Formula, Space group, System, Theory, Remark, Result
indium selenide iodide (InSeI), P3m1, using the InSeBr cell parameters, rev-vdW-DF2, -, reciprocal of the direction-averaged inverse hole effective mass 0.534 mₑ
Cs2ZnS2, Ibam, using the Rb2ZnS2 cell parameters, r2SCAN, doubtful, reciprocal of the direction-averaged inverse hole effective mass 1.927 mₑ
K4HF3, Pm-3m, -, PBEsol, -, reciprocal of the direction-averaged inverse hole effective mass 1.204 mₑ; arithmetic mean of the Voigt and Reuss shear moduli 16.45 GPa; Young's modulus E in the Hill approximation 41.32 GPa; elastic stiffness coefficient c11 59.93 GPa; elastic stiffness coefficient c12 12.36 GPa
C2H3AuClN, P2_1/m, at 0.5 GPa, optB88-vdW, -, reciprocal of the direction-averaged inverse hole effective mass 2.595 mₑ
C9H5N, P-1, at 1.5 GPa, rVV10, -, reciprocal of the direction-averaged inverse hole effective mass 2.450 mₑ
C7H6N4Se, P-1, -, rVV10, doubtful, reciprocal of the direction-averaged inverse hole effective mass 2.230 mₑ
thiocarbamide (CH4N2S), P2_1/c, at 8 GPa, rVV10, -, reciprocal of the direction-averaged inverse hole effective mass 1.488 mₑ
Ga2CS, I-42d, -, PBEsol, -, reciprocal of the direction-averaged inverse hole effective mass 0.323 mₑ; arithmetic mean of the Voigt and Reuss shear moduli 66.58 GPa; Young's modulus E in the Hill approximation 166.8 GPa; elastic stiffness coefficient c11 173.4 GPa; elastic stiffness coefficient c12 78.20 GPa